Calculated properties

Task: estimate the PBEsol on HSE06 geometries result for lanthanum at the zirconium position next to a hydrogen interstitial in ordered Hf₀.₅Zr₀.₅O₂ [No. 7] (polar orthorhombic phase, Hf and Zr in alternate (001) planes, charge -1, spin 1/2, about C1 symmetry, nucleus: Zr with 7 O at 2.08 to 2.21 Å, 3.29 Å from the atom with the most spin) (remark: this charge is never the stable one).
Answer: net unpaired spin inside the atomic Voronoi polyhedron 0.140 electrons

Q: What does DD-PBE0 on HSE06 geometries give for mercury at the silicon position in zinc-blende Si₀.₅Ge₀.₅ [No. 216] (an ordered alloy, charge -1, spin 1/2, about Cs symmetry, nucleus: Si with 4 Ge at 2.38 to 2.41 Å, 6.2 Å from the atom with the most spin) (remark: sensitive to the k-mesh)?
A: The net unpaired spin inside the atomic Voronoi polyhedron is 0.021 electrons.

Task: estimate the r2SCAN on HSE06 geometries result for magnesium at the titanium position next to nitrogen at the oxygen position in anatase TiO₂ [No. 141] (charge 0, spin 1/2, about Cs symmetry, nucleus: Ti with 5 O at 1.77 to 2.06 Å and 1 N at 2.02 Å, 2.02 Å from the atom with the most spin).
Answer: net unpaired spin inside the atomic Voronoi polyhedron 0.002 electrons

Task: estimate the HSE06 result for boron at the silicon position next to fluorine at the oxygen position in sinoite (Si₂N₂O) (charge -1, spin 1/2, about C1 symmetry, nucleus: F with 1 Si at 1.69 Å, part of the defect, 1.69 Å from the atom with the most spin) (remark: this charge is never the stable one).
Answer: net unpaired spin inside the atomic Voronoi polyhedron 0.116 electrons, site-projected net spin of s character (PAW sphere) 0.006 electrons and net p-electron spin within the atom's projector augmented-wave sphere 0.073 electrons